Calculated properties

- Ba2In3Ge (Cm): r2SCAN DOS at the Fermi level 0.39 per eV per atom
- Pd<sub>2</sub>AgZn<sub>3</sub> (P4/mmm): r2SCAN DOS at the Fermi level 0.29 per eV per atom
- ErPtIn (P-62m): r2SCAN DOS at the Fermi level 0.76 per eV per atom
- Sr<sub>4</sub>Hf<sub>3</sub>IrO<sub>12</sub> (P-1): r2SCAN DOS at the Fermi level 0.087 per eV per atom